Computed values

Crystal, Space group, Method, Lattice constant a [Å]
cubic RbBH4, "F-43m, no. 216", DFT (r2SCAN), 6.932